Calculated properties

formula & case & functional & remark & E$_{max}$ of the proposed path vs. gas-phase reactant [eV] \\
\hline
reaction AlH(CH3)2* → Al(CH3)2* + H* on Al-terminated γ-TiAl(110) precovered with 3.7 CH3CH(CH3)O per nm² & 1.37 nm² of surface per periodic cell & rev-vdW-DF2 & this method missed its lab check on clean surfaces' barriers; the layer rearranges into a higher form than its reference, and a lower one may exist; the search may have missed a lower arrangement of the layer; the barrier may be far too high, as the top wasn't joined to the reactant; any barrier to entering the layer is left out; no saddle, as the path falls straight to the products; further bonds break past the saddle & -0.86 \\